First-principles data

[r2SCANh] PdP2O6 (Pmna), +1.5% uniaxial strain along [100]: computed band gap = 3.27 eV
[PBEsol0] AgInGeSe4 (I-4): computed band gap = 2.41 eV [observed: AgInGeSe4 (tetragonal): band gap = 1.58 eV]
[DFT-r2SCAN] magnesium metastannate (Cmcm): computed band gap = 2.78 eV [observed: MgSnO3 (phase not stated): optical gap = 3.38 eV (film, direct allowed, spray-deposited from 1:1 Mg:Sn solution, annealed at 500 C, Tauc plot)]
[TPSSh] CsLaO2 (R-3m): computed band gap = 3.58 eV
[HSE12s] Cd7S2Se3Te2 (R3m): computed band gap = 0.83 eV
[r2SCAN0+SOC] Cd4MgS4Se (R3m): computed band gap = 2.68 eV
[SCAN] MgNbVO2F8 (Cm): computed band gap = 3.15 eV
[DFT-HSE06] Ti6ReMoNi4 (I4/mmm): computed band gap = 0.00 eV
[DFT-HSE06] InMnGaF6 (P312), +3% biaxial strain in the (0001) plane (remark: doubtful: two programs disagree under PBEsol): computed band gap = 4.48 eV
[DFT-HSE06] WPtS2Se2 (C2/m): computed band gap = 0.00 eV
[DD-r2SCANH] GaAl2P2Sb (I-4m2), +2% biaxial strain in the (001) plane: computed band gap = 1.69 eV
[DFT-HSE06] Pb3TeSe8 (R-3m): computed band gap = 0.00 eV